[MEAM (force field)] monoclinic Cu9Ni (Cm, #8): shear modulus (Hill average) = 54.04 GPa, Young's modulus (Hill average) = 144.3 GPa, Poisson's ratio (Hill average) = 0.335, longitudinal speed of sound in a polycrystal = 4.938 km/s, transverse speed of sound in a polycrystal = 2.459 km/s, elastic Debye temperature = 361.7 K
[SevenNet-l3i5 (machine-learned potential)] Be2Si2SbAs3 (C2): shear modulus (Hill average) = 32.84 GPa, Young's modulus (Hill average) = 85.01 GPa, Poisson's ratio (Hill average) = 0.294, longitudinal speed of sound in a polycrystal = 5.155 km/s, transverse speed of sound in a polycrystal = 2.783 km/s, elastic Debye temperature = 337.4 K
[WC] cubic AlIrMgZr (F-43m, #216): shear modulus (Hill average) = 63.14 GPa, Young's modulus (Hill average) = 165.9 GPa, elastic constant C11 = 190.7 GPa, elastic constant C12 = 127.6 GPa, elastic constant C44 = 100.2 GPa
[DFT-HSE06] tetragonal Ba2HfO4 (I4/mmm, #139), under an applied pressure of 15 GPa: shear modulus (Hill average) = 70.64 GPa, Young's modulus (Hill average) = 188.7 GPa, elastic constant C11 = 363.5 GPa, elastic constant C12 = 101.1 GPa, elastic constant C13 = 115.6 GPa, elastic constant C44 = 37.42 GPa
[DFT-PBEsol] trigonal As2Cd2Sr (P-3m1, #164): shear modulus (Hill average) = 31.06 GPa, Young's modulus (Hill average) = 78.08 GPa, elastic constant C11 = 106.5 GPa, elastic constant C12 = 35.04 GPa, elastic constant C13 = 29.37 GPa
[PET-OMat-S (machine-learned potential)] tetragonal CoSi2V5 (P-4m2, #115): shear modulus (Hill average) = 96.78 GPa, Young's modulus (Hill average) = 248.2 GPa, elastic constant C11 = 318.4 GPa, elastic constant C12 = 135.6 GPa, elastic constant C13 = 103.1 GPa, elastic constant C33 = 390.5 GPa
[PET-OMat-S (machine-learned potential)] orthorhombic AlGeTa (Cmcm, #63): shear modulus (Hill average) = 71.45 GPa, Young's modulus (Hill average) = 183.2 GPa, Poisson's ratio (Hill average) = 0.282, longitudinal speed of sound in a polycrystal = 5.003 km/s, transverse speed of sound in a polycrystal = 2.756 km/s, elastic Debye temperature = 359.1 K
[DFT-PBEsol] hexagonal Ag2BaGa3 (P6/mmm, #191): shear modulus (Hill average) = 32.24 GPa, Young's modulus (Hill average) = 83.17 GPa, elastic constant C11 = 97.78 GPa, elastic constant C12 = 48.24 GPa, elastic constant C13 = 41.69 GPa, elastic constant C33 = 140.1 GPa
[MACE-MPA-0 (machine-learned potential)] triclinic Li7Nb12O24 (P-1, #2): shear modulus (Hill average) = 72.13 GPa, Young's modulus (Hill average) = 186.5 GPa, Poisson's ratio (Hill average) = 0.293, longitudinal speed of sound in a polycrystal = 6.899 km/s, transverse speed of sound in a polycrystal = 3.735 km/s, elastic Debye temperature = 548.8 K
[PET-MAD-S 1.6 (machine-learned potential)] tetragonal Al4LaRhSi2 (P4/mmm, #123): shear modulus (Hill average) = 59.91 GPa, Young's modulus (Hill average) = 148.7 GPa, elastic constant C11 = 179.1 GPa, elastic constant C12 = 46.30 GPa, elastic constant C13 = 64.92 GPa, elastic constant C33 = 152.5 GPa
[DFT-r2SCAN] tetragonal B2MgN4Si (I-42m, #121): shear modulus (Hill average) = 171.7 GPa, Young's modulus (Hill average) = 425.1 GPa, elastic constant C11 = 413.5 GPa, elastic constant C12 = 187.8 GPa, elastic constant C13 = 189.1 GPa
[EAM (force field)] tetragonal Ag2Cu3 (I4/mmm, #139): shear modulus (Hill average) = 28.48 GPa, Young's modulus (Hill average) = 79.01 GPa, elastic constant C11 = 156.6 GPa, elastic constant C12 = 84.55 GPa, elastic constant C13 = 111.9 GPa, elastic constant C33 = 121.2 GPa
[PET-MAD-S 1.6 (machine-learned potential)] trigonal Ag2Mg2P4Sr3 (P-3m1, #164): shear modulus (Hill average) = 40.57 GPa, Young's modulus (Hill average) = 98.24 GPa, elastic constant C11 = 124.3 GPa, elastic constant C12 = 33.50 GPa, elastic constant C13 = 28.71 GPa, elastic constant C33 = 87.04 GPa
[SevenNet-l3i5 (machine-learned potential)] orthorhombic Co3Fe3Pd2 (Fmmm, #69): shear modulus (Hill average) = 71.10 GPa, Young's modulus (Hill average) = 187.0 GPa, Poisson's ratio (Hill average) = 0.315, longitudinal speed of sound in a polycrystal = 5.316 km/s, transverse speed of sound in a polycrystal = 2.763 km/s, elastic Debye temperature = 397.5 K
[PET-MAD-S 1.6+D3(BJ) (machine-learned potential)] tetragonal BaClSe2Y (P4/mmm, #123): shear modulus (Hill average) = 25.86 GPa, Young's modulus (Hill average) = 66.09 GPa, elastic constant C11 = 111.4 GPa, elastic constant C12 = 20.36 GPa, elastic constant C13 = 14.24 GPa, elastic constant C33 = 126.7 GPa
[DFT-HSE06] rhombohedral Au2Pd3Sn3 (R-3m, #166): shear modulus (Hill average) = 21.15 GPa, Young's modulus (Hill average) = 59.60 GPa, elastic constant C11 = 118.9 GPa, elastic constant C12 = 91.92 GPa, elastic constant C13 = 98.24 GPa, elastic constant C33 = 196.5 GPa
[PET-OMat-S (machine-learned potential)] trigonal Hg2MgSeTe2 (P3m1, #156): shear modulus (Hill average) = 13.62 GPa, Young's modulus (Hill average) = 36.25 GPa, elastic constant C11 = 59.59 GPa, elastic constant C12 = 27.53 GPa, elastic constant C13 = 22.30 GPa, elastic constant C33 = 57.44 GPa
[MACE-MPA-0 (machine-learned potential)] Ti3MnPt12 (Im-3m): shear modulus (Hill average) = 105.9 GPa, Young's modulus (Hill average) = 277.5 GPa, elastic constant C11 = 353.9 GPa, elastic constant C12 = 189.4 GPa, elastic constant C44 = 125.3 GPa, Poisson's ratio (Hill average) = 0.311
[PET-OMat-S (machine-learned potential)] rhombohedral C5Ti2WZr2 (R3m, #160): shear modulus (Hill average) = 174.5 GPa, Young's modulus (Hill average) = 424.8 GPa, elastic constant C11 = 481.1 GPa, elastic constant C12 = 132.3 GPa, elastic constant C13 = 143.2 GPa, elastic constant C33 = 453.9 GPa
[SevenNet-0 (machine-learned potential)] monoclinic CoNi8Pt2 (C2/m, #12): shear modulus (Hill average) = 66.15 GPa, Young's modulus (Hill average) = 183.9 GPa, Poisson's ratio (Hill average) = 0.390, longitudinal speed of sound in a polycrystal = 5.577 km/s, transverse speed of sound in a polycrystal = 2.366 km/s, elastic Debye temperature = 350.4 K
[PET-OMat-S (machine-learned potential)] tetragonal Ag5Mg4Sc (P4/mmm, #123): shear modulus (Hill average) = 27.69 GPa, Young's modulus (Hill average) = 72.58 GPa, elastic constant C11 = 82.45 GPa, elastic constant C12 = 53.59 GPa, elastic constant C13 = 55.12 GPa, elastic constant C33 = 82.44 GPa
[PET-OMat-S (machine-learned potential)] YIn4 (P21/m): shear modulus (Hill average) = 17.42 GPa, Young's modulus (Hill average) = 46.45 GPa, Poisson's ratio (Hill average) = 0.333, longitudinal speed of sound in a polycrystal = 3.135 km/s, transverse speed of sound in a polycrystal = 1.568 km/s, elastic Debye temperature = 177.4 K
[MACE-MPA-0 (machine-learned potential)] Mo4GaGeC2 (P-6m2): shear modulus (Hill average) = 72.35 GPa, Young's modulus (Hill average) = 192.3 GPa, elastic constant C11 = 301.7 GPa, elastic constant C12 = 124.7 GPa, elastic constant C13 = 155.3 GPa, elastic constant C33 = 224.0 GPa
[SevenNet-0+D3(BJ) (machine-learned potential)] tetragonal HfN2OZr (I4mm, #107): shear modulus (Hill average) = 24.56 GPa, Young's modulus (Hill average) = 69.41 GPa, elastic constant C11 = 142.2 GPa, elastic constant C12 = 112.1 GPa, elastic constant C13 = 123.4 GPa, elastic constant C33 = 246.8 GPa